First-principles data

compound, symmetry, system, theory, remark, defect formation energy [eV]
Zn₃Au₄Sc, "P4/mmm, No. 123", "neutral vacant gold site (Va_Au), 32-atom supercell, referenced to the pure elements", PET-OMAD-S (machine-learned potential), -, 0.87
VNbI₆, "P-31m, No. 162", "neutral iodine interstitial (Iᵢ), 24-atom supercell, referenced to the pure elements", r²SCAN+D3(BJ), -, 2.54
ordered TiCoCuGa₀.₅Al₀.₅, "P-4m2, No. 115", "neutral vacant titanium site (Va_Ti) (site 1 of 2), 32-atom supercell, referenced to the pure elements", r²SCAN+SOC, doubtful: it includes the strain energy of another functional's geometry, 1.54
Sr₇Ba₂, "P-3m1, No. 164", "neutral vacant strontium site (Va_Sr) (next to 3 Ba and 5 Sr), 36-site supercell, μ_Ba at the Ba-rich limit", r²SCAN+rVV10, doubtful: it includes the strain energy of another functional's geometry, 1.02
ordered Ge₀.₄Si₀.₆, "Cm, No. 8", "neutral vacant germanium site (Va_Ge) (site 4 of 4), 30-site supercell, μ_Ge at the Ge-rich limit", DFT (PBEsol), doubtful: it relaxed to a cell whose proportions differ from the given one's by over 8%, 2.77
Mg7CuO8, P4/mmm, "neutral Mg vacancy (site 2 of 4), 64-atom cell, from the pure elements", MACE-MPA-0 (machine-learned potential), -, 5.61
Sn₂Zn₃O₇, "Cmc2₁, No. 36", "neutral hydrogen interstitial (Hᵢ), 48-atom supercell, referenced to the pure elements", DFT (PBEsol), -, 0.15
Ti6Bi2N, P-3m1, "neutral Bi interstitial, 27-atom cell, from the pure elements", DFT-LDA, doubtful: it includes the strain energy of another functional's geometry, 3.31